TASK gives BaAu2GeS2Se2 (#18) an onset of the high-absorption region (α ≥ 10/μm) of 3.130 eV, a reflectance at 589 nm of 19.47 %, a n(589 nm) of 2.579, a 589 nm extinction coefficient of 0.007, a n(193 nm) of 2.316 and a 193 nm extinction coefficient of 1.474. r2SCAN+D3(BJ) predicts that MgSbSe3 (#148) has an onset of the high-absorption region (α ≥ 10/μm) of 1.707 eV, a reflectance at 589 nm of 36.38 %, a n(589 nm) of 3.555, a 589 nm extinction coefficient of 1.267, a n(193 nm) of 1.992 and a 193 nm extinction coefficient of 1.983.